Computed values

| Formula | Space group | Case | Theory | Remark | Result |
|---|---|---|---|---|---|
| Y2BiO5 | P2_1, #4 | - | r2SCAN+rVV10 | - | density 6.71 g/cm³; energy above competing phases 54 meV/atom; cohesive energy 6.06 eV/atom |
| Y2TaPdS6 | P-1, #2 | - | r2SCAN+rVV10 | - | formation energy -1.6 eV per atom |
| Co2FeAl | Fm-3m | (331) surface | r2SCAN meta-GGA | - | surface energy 2.8 J/m² |
| PdIn (100) surface | P2_13, #198 | - | DFT (PBEsol) | - | work function 4.4 eV |
| Ga2TaTe5 | P-1, #2 | - | r2SCAN+rVV10 | - | density 6.41 g/cm³; energy above competing phases 51 meV/atom; cohesive energy 3.71 eV/atom; states at Fermi level 0.25 per eV per atom |
| TeS7 | P2_1/c, #14 | - | HSE06 hybrid DFT | - | calculated least direct gap 2.70 eV |
| Sc2WN4 | Pnma | - | r2SCAN meta-GGA | - | volume 13 Å³ per atom |
| ZnRuF7 | P-3, #147 | - | r2SCAN+rVV10 | - | formation energy -2.2 eV per atom |
| Mg3RuO6 | R-3, #148 | - | r2SCAN meta-GGA | - | volume 11 Å³ per atom |
| BiVO4 | P21/m | - | r2SCAN meta-GGA | - | formation energy -2.1 eV per atom |
| CaLa3Mg5 | P-3m1, #164 | - | r2SCAN meta-GGA | - | density 3.51 g/cm³; energy above competing phases 13 meV/atom; cohesive energy 2.61 eV/atom; states at Fermi level 0.85 per eV per atom |
| ThMn2Ga2 | I4/mmm, #139 | - | r2SCAN meta-GGA | - | density 8.32 g/cm³; energy above competing phases -29 meV/atom; cohesive energy 4.09 eV/atom; states at Fermi level 0.42 per eV per atom |
| WFe3P2 (110) surface | Pmn2_1, #31 | - | r2SCAN meta-GGA | - | work function 4.4 eV |
| LiCu5Al6Te12 | C2 | - | r2SCAN meta-GGA | - | bulk modulus 51 GPa |
| NbCo | Pm-3m | - | r2SCAN meta-GGA | - | density 8.62 g/cm³; cohesive energy 5.71 eV/atom; states at Fermi level 0.368 per eV per atom |
| ZnFeVO5 | C2/c, #15 | - | r2SCAN+U | - | shear modulus 50 GPa; Young's modulus 132 GPa |
| Mg2FeOsO6 | R3, #146 | - | r2SCAN+U | - | volume 10 Å³ per atom |
| SiBI7 | R3, #146 | - | r2SCAN meta-GGA | - | bulk modulus 3 GPa |
| B8O3S6 (10-12) surface | P321, #150 | - | r2SCAN+rVV10 | perhaps lowered by a distortion | surface energy 0.5 J/m² |
| InGa2Ge3 | R3m | - | r2SCAN meta-GGA | - | density 5.70 g/cm³; energy above competing phases 34 meV/atom; cohesive energy 3.25 eV/atom; states at Fermi level 0.17 per eV per atom |
| SrCr3Si | P21/m | - | r2SCAN meta-GGA | - | net magnetic moment 0.0 μB per atom |
| double perovskite Cs2BiCuCl6 | Fm-3m | (111) surface | r2SCAN meta-GGA | perhaps lowered by a distortion | surface energy 0.2 J/m² |
| CaPd5C3 | P-3, #147 | - | r2SCAN meta-GGA | - | density 8.13 g/cm³; energy above competing phases 63 meV/atom; cohesive energy 5.24 eV/atom; states at Fermi level 0.60 per eV per atom |
| copper zirconate (CuZrO3) | P-1, #2 | - | r2SCAN meta-GGA | - | largest atomic moment 0.64 μB; magnetisation 0.00 T; lead of parallel spins over the best other order -48 meV per magnetic atom |